Computed values

Calculations on the ligand transfer F* + Hacac → acac* + HF, which hands acac to a top Si atom (originally bonded to 3 O and 1 F) on (101) surface of α-cristobalite SiO2 with 4.9 F/nm² (1.63 nm² supercell) with HSE06-D3(BJ)//r2SCAN+rVV10 (remark: r2SCAN+rVV10 missed its lab check on barriers) yield a ΔE‡ relative to the adsorbed state of 1.26 eV, a transition state energy with respect to the separated reactants of 0.74 eV and a reverse activation energy from the adsorbed products of 0.42 eV.
Calculations on the etch step (*Si)3SiCl + HCl(g) → (*Si)2SiCl2 + *SiH (HCl breaking the Si-Si back bond) on mono-H-terminated Si(111), one H per top-layer Si (1.15 nm² supercell) with HSE06-D3(BJ)//r2SCAN+rVV10 (remark: r2SCAN+rVV10 missed its lab check on barriers; a higher saddle may lie on the way; a lower path may exist; other bonds change too) yield a ΔE‡ relative to the adsorbed state of 2.14 eV, a transition state energy with respect to the separated reactants of 1.92 eV and a reverse reaction barrier with an intermediate as the initial state of 1.85 eV.